Compound	Space group	Theory	Result
Sc3Co2PdAg3Zn3	Imm2	PET-OMat-S (machine-learned potential)	isotropic shear modulus μ (Hill approximation) 18.34 GPa; isotropic Young's modulus in the Voigt–Reuss–Hill (VRH) scheme 51.52 GPa; highest Γ-point phonon frequency of the simulation cell 232.4 cm^-1; mixing enthalpy with respect to F$\bar{4}$3m ScPdAgZn and F$\bar{4}$3m ScCoAgZn -3.918 meV/atom; VRH Poisson's ratio 0.405; longitudinal wave velocity of the polycrystalline aggregate 3.911 km s⁻¹
V4Al3	I4/mmm	PET-OMat-S (machine-learned potential)	isotropic shear modulus μ (Hill approximation) 72.53 GPa; isotropic Young's modulus in the Voigt–Reuss–Hill (VRH) scheme 186.1 GPa; c$_{11}$ 210.8 GPa; c$_{12}$ 137.9 GPa; c$_{13}$ 95.09 GPa; c$_{33}$ 214.2 GPa
Sr$_2$Ru$_4$Si$_2$AsP	Amm2	PET-OMat-S (machine-learned potential)	isotropic shear modulus μ (Hill approximation) 62.81 GPa; isotropic Young's modulus in the Voigt–Reuss–Hill (VRH) scheme 148.8 GPa; highest Γ-point phonon frequency of the simulation cell 392.2 cm^-1; mixing enthalpy with respect to I4mm SrRu$_2$SiP and I4mm SrRu$_2$SiAs 0.427 meV/atom; VRH Poisson's ratio 0.185; longitudinal wave velocity of the polycrystalline aggregate 4.966 km s⁻¹
Cu2HfSe3	P21/m	PBEsol	isotropic shear modulus μ (Hill approximation) 24.99 GPa; isotropic Young's modulus in the Voigt–Reuss–Hill (VRH) scheme 62.87 GPa; VRH Poisson's ratio 0.258; longitudinal wave velocity of the polycrystalline aggregate 3.216 km s⁻¹; aggregate shear-wave velocity V$_S$ 1.837 km s⁻¹
SiC$_3$	P31m	r2SCAN	isotropic shear modulus μ (Hill approximation) 279.3 GPa; isotropic Young's modulus in the Voigt–Reuss–Hill (VRH) scheme 637.0 GPa; highest Γ-point phonon frequency of the simulation cell 1086 cm^-1; ΔE$_{mix}$ vs. P63/mmc Si and P63/mmc C 255.4 meV/atom; VRH Poisson's ratio 0.140; empirical-model Hv 42.17 GPa
MgSiP2O8	C2/m	PET-OMAD-S (machine-learned potential)	isotropic shear modulus μ (Hill approximation) 80.22 GPa; isotropic Young's modulus in the Voigt–Reuss–Hill (VRH) scheme 188.5 GPa; VRH Poisson's ratio 0.175; longitudinal wave velocity of the polycrystalline aggregate 7.818 km s⁻¹; aggregate shear-wave velocity V$_S$ 4.907 km s⁻¹; Debye temperature derived from elastic moduli 745.0 K
Pt$_2$PdAl	Fmmm	MACE-MPA-0 (machine-learned potential)	isotropic shear modulus μ (Hill approximation) 56.35 GPa; isotropic Young's modulus in the Voigt–Reuss–Hill (VRH) scheme 153.9 GPa; VRH Poisson's ratio 0.365; longitudinal wave velocity of the polycrystalline aggregate 4.295 km s⁻¹; aggregate shear-wave velocity V$_S$ 1.979 km s⁻¹; Debye temperature derived from elastic moduli 268.5 K
CuIn$_4$AlSe$_8$	P$\bar{4}$2m	PBEsol	isotropic shear modulus μ (Hill approximation) 17.88 GPa; isotropic Young's modulus in the Voigt–Reuss–Hill (VRH) scheme 45.49 GPa; c$_{11}$ 47.74 GPa; c$_{12}$ 25.42 GPa; c$_{13}$ 26.47 GPa
BaPdO3	P63mc	PBEsol	isotropic shear modulus μ (Hill approximation) 28.09 GPa; isotropic Young's modulus in the Voigt–Reuss–Hill (VRH) scheme 74.23 GPa; c$_{11}$ 118.9 GPa; c$_{12}$ 42.68 GPa; c$_{13}$ 27.71 GPa
HfZrTi$_2$N$_4$	I4/mmm	PET-OMAD-S (machine-learned potential)	isotropic shear modulus μ (Hill approximation) 153.5 GPa; isotropic Young's modulus in the Voigt–Reuss–Hill (VRH) scheme 386.5 GPa; c$_{11}$ 573.1 GPa; c$_{12}$ 116.3 GPa; c$_{13}$ 111.7 GPa; c$_{33}$ 581.1 GPa
Sr$_2$LiO$_2$Br	R$\bar{3}$m	PBEsol	isotropic shear modulus μ (Hill approximation) 18.60 GPa; isotropic Young's modulus in the Voigt–Reuss–Hill (VRH) scheme 49.80 GPa; c$_{11}$ 87.85 GPa; c$_{12}$ 38.71 GPa; c$_{13}$ 30.38 GPa
TaNbMoAl	P4mm	MACE-MPA-0 (machine-learned potential)	isotropic shear modulus μ (Hill approximation) 68.31 GPa; isotropic Young's modulus in the Voigt–Reuss–Hill (VRH) scheme 180.8 GPa; c$_{11}$ 282.9 GPa; c$_{12}$ 146.4 GPa; c$_{13}$ 119.1 GPa; c$_{33}$ 221.7 GPa